Calculated properties

Task: estimate the LDA on r2SCAN+rVV10 geometries result for a Pca2_1 ZrO2 (001) slab in vacuum (6 cation layers) (polar axis c, with 2 × (OH⁻ added on the positive face and H⁺ added on the negative face) per 27 Å² cell, faces named by its polarization as cut) (remark: not checked against measurements; the film left that phase as it relaxed, and what it became depends on the search; rough, as the bare film leaves this phase).
Answer: E_ads per charge pair put on the faces of the bare film by taking up H2O (negative if favourable) -2.466 eV

Task: estimate the LDA on r2SCAN+rVV10 geometries result for a Pca2_1 HfO2 (111) slab in vacuum (5 cation layers) (polar axis c, 1×2 cell, with 1 × (O²⁻ added on the positive face and O²⁻ taken off on the negative face) per 90 Å² cell) (remark: not checked against measurements).
Answer: reaction energy per pair of charges placed on the surfaces, relative to the clean slab (negative if favourable) -0.960 eV and vacuum level of the positively polarized surface relative to the negatively polarized surface 0.36 eV

Q: What does HSE06 on r2SCAN+rVV10 geometries give for a free-standing (010) film of 6 cation layers cut from polar orthorhombic (Pca21) Hf0.5Zr0.5O2 (polar axis c, Hf and Zr in alternate planes, with 2 HCl taken up on each face per 27 Å² cell) (remark: not checked against measurements; the bare film is only metastable)?
A: The average adsorption energy E_ads per HCl molecule, referenced to the clean slab (negative if favourable) is -1.655 eV.

Q: What does r2SCAN on r2SCAN+rVV10 geometries give for a (110) slab in vacuum with 10 cation layers cleaved from bulk rock-salt GaN (space group Fm-3m) (2×2 cell, with 5 H2O taken up on each face per 50 Å² cell) (remark: the same calculation in r2SCAN+rVV10 missed its lab check; the bare film is only metastable)?
A: The average adsorption energy E_ads per H2O molecule, referenced to the clean slab (negative if favourable) is -2.845 eV.